tetragonal ZrSn3O8 in P-4m2, keeping the ZrTi3O8 lattice; r²SCAN; computed band gap: 3.9 eV